Simulation summary

With r2SCAN+SOC, we obtain for ordered CdSn₀.₅Si₀.₅As₂ [I4̄2m] a heat of formation of -0.16 eV per atom.